Calculated properties

Calculations on monoclinic Zr₄Pb₃SrSe₁₂ in Pm, #6 with SevenNet-l3i5 (machine-learned potential) (remark: doubtful: the cell and its end members may not have kept one structure) yield an excess enthalpy over a mechanical mixture of Pnma SrZrSe₃ and Pnma PbZrSe₃ of 11.33 meV per atom.

With sX-LDA, we obtain for SrPbZr2Se6 in Pmn21 (remark: doubtful: it includes the strain energy of another functional's geometry) an excess enthalpy over a mechanical mixture of Pnma SrZrSe₃ and Pnma PbZrSe₃ of 11.71 meV per atom.